At the PBE0-D3(BJ)//ωB97X-D3(BJ) level, the gas-phase ion-pair formation e⁻ + TaF2(NH2) → TaF(NH2)⁺ + F⁻ + e⁻ (remark: not checked against measurements; a ground state's spin is unsure) shows a 0 K thermochemical threshold energy of 10.32 eV.

At the harmonic transition-state theory on r²SCAN+rVV10//rev-vdW-DF2 level, the reaction MoO2(NH)Cl* → MoO2NCl* + H* on Mo/N-terminated β-Mo2N(001) (remark: the same calculation in rev-vdW-DF2 missed its lab check on barriers; the program warned about an electronic state) shows a log10(k_f/s⁻¹) at 200 °C of -0.5, a log10(k_f/s⁻¹) at 300 °C of 1.9 and a log10(k_f/s⁻¹) at 400 °C of 3.6.

According to PBEsol on HSE06 geometries, Si on Hf's site next to a vacancy of Hf in monoclinic HfO2 [P21/c] (charge -3, spin 1/2, about C1 symmetry, nucleus: Hf with 7 O at 2.02 to 2.26 Å, 3.65 Å from the atom with the most spin) has a net unpaired spin inside the atomic Voronoi polyhedron of -0.001 electrons.

At the RPBE//rev-vdW-DF2 level, EtCp–SiI bond cleavage in adsorbed cyclo[C(CH2CH3)(SiI)CHCHCHCH] on Si-terminated CoSi2(111) (both fragments adsorbed) shows a barrier height from the adsorbed reactant to the transition state of 0.54 eV.

According to r²SCAN+rVV10, the reaction C3H7Cl2Si* + H2O → C3H8Cl2OSi + H* at a full inhibitor layer of trichloro(propyl)silane (bound by Si(nPr)Cl3 + H* → SiC3H7Cl2* + HCl; 2.6 per nm²) on non-crystalline Si3N4 with 4.3 surface NH2 and 4.3 surface NH per square nanometer (1.16 nm² cell) (remark: its edge-sharing tetrahedra may be unusually reactive; one patch of a glass that a learned potential made; the slab has a lower form) has a H-N distance of the bond formed in the reaction, in the product geometry of 1.01 Å.

According to PBE0-D3(BJ)/SMD//B3LYP-D4, the aqueous cleavage of the Si-Si bond of Si(SiH3)F2-SiH3 (a cluster model of silicon) by water (helped by F⁻) (3 further explicit waters, etchant at 1 mol/L, associative path) (remark: this method missed its lab check) has a Gibbs free energy of the reactant complex relative to the separated reactants at 25 °C of 29.5 kJ mol⁻¹, a relative Gibbs free energy of TS1 (Si-O bond forming and 2 H transfers, 25 °C, separated reactants set to zero) of 36.9 kJ mol⁻¹, a ΔG for forming the first intermediate, an adduct, from the separate reactants at 25 °C of 8.0 kJ mol⁻¹, a free energy of the second transition state (Si–Si bond breaking) with respect to the isolated reactants at 25 °C of 54.2 kJ mol⁻¹, a free energy of intermediate 2, with the bond cleaved and a new group on the centre, relative to the isolated reactants at 25 °C of 41.5 kJ mol⁻¹ and a G_rel of the product complex (25 °C, reference: infinitely separated reactants) of -86.7 kJ mol⁻¹.

According to r²SCAN, an O atom (bonded to 2 In and 2 Zn; 3.22 Å from the defect) at an O vacancy holding one H (charge -1; as H on metal; the missing O was bonded to 1 Ga and 2 Zn; nearest metals Zn at 2.0 Å, Zn at 2.0 Å, Ga at 2.1 Å, In at 2.6 Å and Ga at 3.3 Å) in amorphous In-Ga-Zn oxide (In:Ga:Zn = 5:1:3) (remark: not checked against measurements; a learned potential made the glass; metals trap two of the electrons, and in HSE06 such forms are almost never as stable as charge +1; without the cell's charged background, about 0.2 eV higher per unit of positive charge; with the core hole its sign may differ) has an initial-state ΔBE(O 1s) vs. the O mean in the defect-free film of 0.08 eV and an initial-state O 1s core-level shift (CLS) from the same atom's binding energy in the pristine structure of 0.08 eV.

At the CCSD(T)//ωB97X-D3(BJ) level, the gas-phase dissociative ionization e⁻ + Ta(NtBu) → Ta⁺ + NtBu + 2 e⁻ (remark: not checked against measurements; a large triples correction; an atom's spin-orbit lowering may be too small) shows a 0 K thermochemical threshold energy of 13.55 eV.

According to r²SCAN, S substituting for W at the (114)[1-10] symmetric tilt grain boundary in C11b WSi2 (substituting on the most compressed W site, one solute atom per 0.82 nm²) (remark: not checked against measurements) has an E_seg vs. substitutional solute in bulk WSi2 (E_seg < 0: segregation favored) of -0.37 eV.

At the r²SCAN+rVV10 level, wurtzite-type ZnO containing In at 4.17% of cation sites and charge-balancing cation vacancies at 2.08% of cation sites (stress-free, one quasi-random Zn45In2O48 cell) shows a crystal density of 5.777 g/cm^3, an effective polar phonon frequency normal to the c axis of 396 cm⁻¹ and a c-axis effective polar phonon wavenumber of 337 cm⁻¹.

At the r²SCAN level, a F–N defect pair (F_i–N_Ge) in diamond-cubic germanium (at the measured lattice, charge 0) shows a net atomic charge from Bader analysis for one Ge atom 4.0 Å from the center of the defect of -0.01 e, a 3-atom average of the Ge net atomic charge (Bader) at 4.1 Å from the defect center of -0.02 e, a 2-atom average of the Ge net atomic charge (Bader) at 4.2 Å from the defect center of -0.01 e, a net atomic charge from Bader analysis for one Ge atom 4.5 Å from the center of the defect of 0.01 e and a net atomic charge from Bader analysis for one Ge atom 4.9 Å from the center of the defect of 0.00 e.

At the r²SCAN on r²SCAN+rVV10 geometries level, a C atom (in C6H17N2OZr; bonded to 3 H and N; one of 2 alike) of the adsorbed product of the step O-Zr(NEtMe)3* + H2O → O-Zr(NEtMe)2(OH)* + HNEtMe (earlier: Zr(NEtMe)4 binds at O-H and loses NEtMe as HNEtMe) on amorphous InGaZnO4 with 6.9 OH per nm² (coverage 0.86 per nm²) (remark: one small patch, and a learned potential made the glass; the surface is metastable, as it has a lower form; the product may have lower forms) shows a ground-state Bader charge of C of 0.29 e, a Bader charge on C in the core-hole state, including the charge of the hole of -0.78 e and a core-hole-induced increase in the adsorbate's Bader electron count (overestimates CT) of 0.16.

According to CCSD(T)//ωB97X-D3(BJ), GeH2FCl → GeH2Cl + F (gas phase) (remark: not checked against measurements) has a BDE(0 K) of 5.44 eV.

According to r²SCAN+rVV10 on rescaled rev-vdW-DF2 geometries, one I-for-Si substitution 2.7 Å deep in IrSi(011) with Si termination (axes b < a < c) (remark: the same calculation in rev-vdW-DF2 missed its lab check on pure metals; a whole plane shifted sideways, so it may depend on the slab's size) has a formation energy of substitutional I on the Si site relative to HI(g) − 1/2 H2(g) and Si(s) of 4.26 eV.

At the RPBE//rev-vdW-DF2 level, Rh(cyclo[CH2CHCHCHCHCH]) adsorbed on Rh(211) (remark: the same calculation in rev-vdW-DF2 missed its lab check) shows a formation energy E_f with respect to solid rhodium and gaseous CH4 and H2 of 6.34 eV.

At the ωB97X-D3(BJ) level, gaseous SeMe(CF3)⁺ (doublet, cation of: methyl(trifluoromethyl)selenium) shows a shortest Se–C bond length (central atom to ligand) of 1.911 Å, a longest center-to-ligand Se–C distance of 2.028 Å and a C-Se-C bond angle of 97 degrees.